Within GGA-PBEsol, CaMn₂As₂ (#164) (remark: not the ground state) is found to have an energy of formation of -0.5 eV/atom.
Within DFT-LDA, Au₅In (#123) (remark: doubtful: it includes the strain energy of another functional's geometry) is found to have an energy of formation of 0.0 eV/atom.